formula & system & theory & remark & E_mix (reference: HfSeTe and ZrSeTe sheets of the same type) [meV atom⁻¹] \\
\hline
HfZr₃Se₄Te₄ & 2D sheet & HSE06 hybrid DFT & doubtful: it includes the strain energy of another functional's geometry & -0.140 \\
HfZrSe₂Te₂ & 2D sheet & DFT (PBEsol) & doubtful: it includes the strain energy of another functional's geometry & -0.379 \\